DFT results

K2Hg2AsSb(11-20) (P3m1, no. 156), 4.7 Å thick layer by r2SCAN+D4 → electron affinity (EA) 2.22 eV
Co5NiB2 (Pmn2_1, no. 31), phosphorus replacing boron (site 2 of 2), on 1 of 8 sublattice sites by PET-OMat-S (machine-learned potential) → ΔE_sub -0.32 eV